{"compound": "RhTmTe", "space_group": "F-43m, #216", "method": "r2SCAN+rVV10", "remark": "4f moments left out", "magnetic moment [μB per atom]": 0.00}
{"compound": "SrCa3Si4", "space_group": "Pmm2", "method": "r2SCAN", "volume [Å³ per atom]": 24.7}
{"compound": "BiAu2Ag4", "space_group": "Cmcm, #63", "method": "r2SCAN", "formation energy [eV per atom]": 0.00}
{"compound": "RuLa3N4F", "space_group": "I4/mcm, #140", "method": "Meep, on r2SCAN+rVV10", "wire-grid extinction ratio at 248 nm [dB]": 35.0, "wire-grid transmittance at 248 nm [%]": 44}
{"compound": "SbBO6Te", "space_group": "P2_1, #4", "method": "r2SCAN+rVV10", "density [g/cm³]": 5.07, "energy above competing phases [meV/atom]": 37, "cohesive energy [eV/atom]": 4.85}
{"compound": "Ir4OsNiTa3Y3Sb6(001) slab", "space_group": "Pmm2, #25", "system": "spin polarisation off", "method": "r2SCAN", "remark": "may be polar", "surface energy [J/m²]": 1.78}
{"compound": "Tc3W", "space_group": "P4_2/mmc, #131", "method": "r2SCAN", "calculated band gap [eV]": 0.00}
{"compound": "Zr3GeO8", "space_group": "I-42m, #121", "method": "a calculation of effective masses (r2SCAN on HSE06's structure, without spin-orbit coupling)", "holes' distance to the next band at their edge [eV]": 0.00}
{"compound": "ZnGa2GeN4", "space_group": "Cmc21", "method": "r2SCAN", "shear modulus [GPa]": 108, "Young's modulus [GPa]": 273}
{"compound": "Sc5ZnN6", "space_group": "R3m, #160", "method": "r2SCAN", "formation energy [eV per atom]": -1.69}
{"compound": "PtGa", "space_group": "Pnma", "system": "(001) surface", "method": "r2SCAN", "work function [eV]": 4.35}
{"compound": "InS", "space_group": "I4/m", "system": "temperature: 300", "method": "Boltzmann equation in PET-MAD, on a structure that the potential relaxed and DFT didn't", "share of the lattice thermal conductivity that is tunnelling between modes at 300 K by the Boltzmann equation in a learned potential [%]": 2.08, "share of the heat-carrying phonons' scattering that is by four-phonon collisions at 300 K by the Boltzmann equation in a learned potential [%]": 13.2, "free path beyond which half of the heat is carried at 300 K by the Boltzmann equation in a learned potential [nm]": 66.9, "lattice thermal conductivity along a at 300 K by the Boltzmann equation in a learned potential [W/(m K)]": 2.79, "lattice thermal conductivity along b at 300 K by the Boltzmann equation in a learned potential [W/(m K)]": 2.79, "lattice thermal conductivity along c at 300 K by the Boltzmann equation in a learned potential [W/(m K)]": 10.59}